First-principles data

compound  symmetry  theory  peak electromechanical coupling k² of the shear thickness mode [%]  highest transverse thin-film piezoelectric coefficient e31,f [C/m2]  (e31,f²/ε)_max [GPa]
Be2Pr2GeO7  P-421m, No. 113  r²SCAN  0.6  0.26  0.73
half-Heusler SnAuSc  F-43m, No. 216  r²SCAN  0.5  0.23  0.3
ZnSr2Ge2O7  P-421m, No. 113  r²SCAN  0.5  0.15  0.3
VMg2LaN4  Pmn21, No. 31  r²SCAN  9.5  1.04  8.9
SnIn2ZnP4  I-42m, No. 121  r²SCAN  0.0  0.01  0
ZrCaSi2O7  C2, No. 5  r²SCAN  8.5  1.16  10.7
Hg2Cd3SeS4  I-4m2  r2SCAN+rVV10 and r2SCAN  5.2  0.44  1.5
Pt2CuCa7O12  C2, No. 5  r2SCAN and HSE06  1.0  0.15  0.17
Ga2Ag2TeS3  C2, No. 5  r²SCAN  3.6  0.35  1.3
LiZn(CO3)(OH)  Pmn21, No. 31  r²SCAN  5.0  0.67  10.8
ZnMgTe2  P-4m2, No. 115  r2SCAN+rVV10 and r2SCAN  0.2  0.06  0.05
Cu2GaAlTe4  I-4  r2SCAN+rVV10 and r2SCAN  0.1  0.07  0
Al2Ca4Si2O11  C2, No. 5  r²SCAN  0.9  0.43  1.2
Zn3HgS4  P-43m, No. 215  r²SCAN  2.3  0.30  0.95
WO5Se  Cc, No. 9  r²SCAN  30.9  1.59  14.4
NbNiLaBaO6  P1, No. 1  r2SCAN+U and HSE06  2.9  0.82  2.1